DFT results

compound  system  method  remark  result
amorphous SiO₂ with 4.1 OH/nm²  reaction O-H* + MoO2Cl2 → O-MoO2Cl* + HCl at a full inhibitor layer of hexamethyldisilazane (bound by SiMe3(NHSiMe3) + H* → SiC3H9* + SiC3H11N; 2.8 per nm²), less one molecule per cell,, lateral cell area 1.45 nm², under 10 Pa of gas  transition-state theory on r2SCAN+rVV10  not checked against measurements; one patch of a glass that a learned potential made; the slab has a lower form; with estimated vibrations  base-10 logarithm of the product desorption rate constant in s⁻¹ at 400 °C 12.0; decadic logarithm of the reaction probability per incident molecule at 400 °C -5.9
amorphous Si3N4 with 4.3 NH2 and 4.3 NH per nm²  reaction [C5H7O2]* + Mo(cht)(CO)3 → [C5H7O2]Mo(cht)(CO)2* + CO (Mo(cht)(CO)3 = tricarbonyl(cycloheptatriene)molybdenum) at a full inhibitor layer of acetylacetone (enol) (bound by Hacac + NH2* → C5H7O2* + NH3; 3.4 per nm²), 1.16 nm² cell, gas at 10 Pa  transition-state theory on optB88-vdW//r2SCAN+rVV10  not checked against measurements; its edge-sharing tetrahedra may be unusually reactive; one patch of a glass that a learned potential made; the slab has a lower form; with estimated vibrations  base-10 logarithm of the product desorption rate constant in s⁻¹ at 250 °C 12.4